At the r2SCAN level, Sc2ZrB6 (P6/mmm) shows a colour CIELAB (L*) of 70, a colour CIELAB (a*) of -5, a colour CIELAB (b*) of -5 and a colour CIELAB (C*) of 7.